First-principles data

r²SCAN on r²SCAN+rVV10 geometries run on Pca2_1 Hf0.5Zr0.5O2 (101) slab in vacuum (5 cation layers), polar c axis, layer-by-layer Hf/Zr ordering, no adsorbates (remark: not checked against measurements; includes the effect of the field from its faces' net charge; it may have no barrier to the lower form; only metastable) finished: slab energy in excess of the bulk crystal divided by the total area of both surfaces = 1.868 J m-2, energy with respect to the bulk monoclinic (P21/c) phase = 912.8 meV per cation
one-shot HSE06 on r²SCAN+rVV10 orbitals and geometries run on Pca2_1 ZrO2 (101) slab in vacuum (7 cation layers), polar axis along c, clean surfaces (remark: not checked against measurements; includes the effect of the field from its faces' net charge; it may have no barrier to the lower form; only metastable) finished: slab energy in excess of the bulk crystal divided by the total area of both surfaces = 1.770 J m-2, energy with respect to the bulk monoclinic (P21/c) phase = 647.5 meV per cation
HSE06 on r²SCAN+rVV10 geometries run on Pca2_1 HfO2 (101) slab in vacuum (8 cation layers), polar axis along c, 1 HF adsorbed on each surface per 36 Å² cell (remark: not checked against measurements; includes the effect of the field from its faces' net charge) finished: slab energy in excess of the bulk crystal and free HF at 0 K, divided by the total area of both surfaces = 0.646 J m-2, energy measured from the monoclinic (P21/c) bulk and a reservoir of free HF at 0 K = 256.0 meV per cation, average adsorption energy E_ads per HF molecule, referenced to the clean slab (negative if favourable) = -2.901 eV
one-shot HSE06 on r²SCAN+rVV10 orbitals and geometries run on free-standing (0001) film of 4 cation layers cut from hexagonal (P-3m1) La2O3, indexed with a = 3.9 Å, b = 3.9 Å, c = 6.1 Å, (2×2) slab, each surface with 7 adsorbed H2O per 53 Å² (remark: not checked against measurements; the film left that phase as it relaxed, and what it became depends on the search; the phase may yet survive in DFT) finished: slab energy in excess of the bulk crystal and free H2O at 0 K, divided by the total area of both surfaces = -1.211 J m-2, energy relative to the bulk hexagonal (P-3m1) phase and free H2O at 0 K = -504.6 meV per cation